Simulation summary

At the r2SCAN on PBEsol geometries level, interstitial O at the 1/2⟨111⟩ 71° mixed dislocation in Mo (Im-3m) (Burgers vector 1/2⟨111⟩, line along ⟨111⟩, glide plane (110), one defect per 8.1 Å of line) (remark: this method missed its lab check in other metals) shows a dislocation binding energy E_b (E_b > 0 means attraction) of 2.22 eV.